r²SCAN predicts that VTl2O2F3 (Cm, no. 8) has an energy of formation of -2.32 eV per atom.
r2SCAN+rVV10 predicts that Ti4CNF4 (P2/m, no. 10) has an energy of formation of -2.61 eV per atom.